First-principles data

We ran DFT (r2SCAN) on NpIrAl4Si2 (space group P4/mmm) and found that its N(EF) with SOC is 0.27 per eV per atom.

We ran DFT (r2SCAN) on MnZrSe3 (space group C2/m) and found that its electron effective mass for density of states calculations is 0.70 mₑ, its effective density of states for electrons at T = 300 K is 1.5e+19 cm^-3, its separation between the lowest conduction band and the next one of the same spin is 0.40 eV, its effective mass of a hole (m*h) is 0.75 mₑ, its hole density-of-states effective mass is 0.80 mₑ and its effective valence band density of states (300 K) is 1.8e+19 cm^-3.

We ran DFT (r2SCAN) on La2Pt3InSn4 (space group P-4m2, No. 115) and found that its ρ × λ (worst axis) is 37.5 ×10⁻¹⁶ Ω m².

When CsRbCdCl4 (space group I4mm) is calculated with r²SCAN+rVV10, the me* is 0.51 mₑ.

When Tl2MnZr2Te6 (space group C2/m) is calculated with r²SCAN+rVV10, the highest spin moment in any atom-centred sphere is 4.41 Bohr magnetons.

When MgPd2Al (space group P4/mmm, No. 123) is calculated with DFT (r2SCAN), the n(Pd 4d) per atom summed over filled states is 9.5, the occupied Pd 4d band center relative to the Fermi level is -3.68 eV, the n(Al 3p) per atom summed over filled states is 2.5 and the occupied Al 3p band center relative to the Fermi level is -3.64 eV.

When Cs4Rb2SbAs (space group P-6m2, No. 187) is calculated with r²SCAN+rVV10, the me* is 0.21 mₑ.

When NaAc(TeO3)2 (space group C2/c, No. 15) is calculated with DFT (r2SCAN), the dNN(Te–O) is 1.87 angstrom, the dNN(Na–O) is 2.29 angstrom and the dNN(Ac–O) is 2.62 angstrom.

When C5H5CuIN3O (space group C2/c, No. 15) is calculated with r²SCAN+rVV10, the hole effective mass along the b axis is 0.44 mₑ and the c-axis hole effective mass is 20 mₑ.

We ran r²SCAN+U on MnTi2GeO6 (space group R3, No. 146) and found that its in-plane (ab) electron effective mass is 7.1 mₑ and its me*[001] is 11 mₑ.

We ran DFT (r2SCAN) on NbPd8 (space group I4/mmm, No. 139) and found that its R at λ = 450 nm is 66 %, its R at λ = 550 nm is 64 %, its R at λ = 633 nm is 63 % and its R at λ = 650 nm is 64 %.

We ran r²SCAN+rVV10 on osmium oxytetrafluoride (space group P2_1/c, No. 14) and found that its elastic tensor component C44 is 16.6 GPa, its elastic tensor component C55 is 16.4 GPa, its elastic tensor component C66 is 13.2 GPa, its elastic tensor component C15 is -7.6 GPa, its elastic tensor component C25 is -7.8 GPa and its elastic tensor component C35 is -2.4 GPa.

We ran DFT (r2SCAN) on Ba2CeScO6 (space group I4/m, No. 87) and found that its μ0M is 0.074 T and its P(EF) is -99 %.

We ran DFT (r2SCAN) on SnSiP3 (space group Pnma, No. 62) and found that its ρ × λ (worst axis) is 39.3 ×10⁻¹⁶ Ω m².

When Zr2Ni4ZnAl (space group P-3m1, No. 164) is calculated with DFT (r2SCAN), the real permittivity ε′ at 633 nm is 1.4 and the Im(ε) at 633 nm is 14.

We ran DFT (r2SCAN) on MgAg8Ga6 (space group R-3, No. 148) and found that its dNN(Ag–Ga) is 2.64 angstrom, its Ag–Ag nearest-neighbor distance is 2.80 angstrom and its dNN(Mg–Ag) is 2.98 angstrom.